crystal & symmetry & functional & result \\
\hline
PtZn5 & Cmmm & r²SCAN & platinum 5d occupation number per atom 9.4; E$_F$-referenced center of mass of the occupied Pt 5d partial DOS -3.82 eV; zinc 3d occupation number per atom 10; E$_F$-referenced center of mass of the occupied Zn 3d partial DOS -7.98 eV \\
CdZnTeSe & P3m1 & r2SCAN+rVV10 & valence-band hole effective mass within the ab plane 0.55 mₑ; m$_h$* along c 2.6 mₑ \\
tetragonal ZnInGaS$_4$ & I$\bar{4}$ & r²SCAN & Ga 4s-band center vs. VBM (occupied states) -7.36 eV; gallium 4p occupation number per atom 1.7; sulfur 3p occupation number per atom 4.8; S 3p-band center vs. VBM (occupied states) -2.09 eV \\
In2SeS2 & I41md & r2SCAN+SOC & valence-band spin splitting Δ$_v$ 0.00 meV; spin splitting Δ$_{CB}$ 2 meV; spin-splitting coefficient α for conduction electrons 0.14 eV Å \\
monoclinic MgV$_2$O$_2$F$_8$ & C2/m & r2SCAN+rVV10 shifted to the HSE06 gap & static refractive index n(0) 1.62; high-frequency dielectric constant 2.63; n at 589 nm 1.65; double refraction at long wavelengths 0.199; optical anisotropy Δn (589 nm) 0.212; Abbe number V$_d$ 35 \\
rocksalt AmS & - & r²SCAN & calculated band gap with SOC 0.00 eV \\
tetragonal Th$_3$Ga$_2$ & P4/mbm & r²SCAN & net magnetization 0.25 Bohr magnetons per atom \\
tetragonal ordered Mg$_{0.25}$Zn$_{0.75}$Zr & P4/mmm & r²SCAN & G 45.4 GPa; E-modulus 119 GPa; ν 0.31; ρ 6.36 g/cc; modulus of hydrostatic compression 101 GPa; universal anisotropy factor A$_U$ 1.9 \\
monoclinic Mn$_2$Pd$_2$Au$_5$ & Cc & r²SCAN & average QTAIM atomic volume of Mn 11.1 Å^3; average QTAIM atomic volume of Pd 16.2 Å^3; average QTAIM atomic volume of Au 18.5 Å^3 \\
Rb8ZrMo6O24 & C2/m & r²SCAN & V/N 18.3 Å³ per atom \\
triclinic Co$_3$Al$_2$Si$_3$ & P$\bar{1}$ & r²SCAN & V/N 12.0 Å³ per atom \\
VCrIr2 & P4/mmm & r²SCAN & Néel temperature 613 K; mean-field ordering temperature 737 K; Weiss constant θ 299 K; spin-wave bandwidth 308 meV; spin-wave velocity along the fastest direction 45 km s⁻¹ \\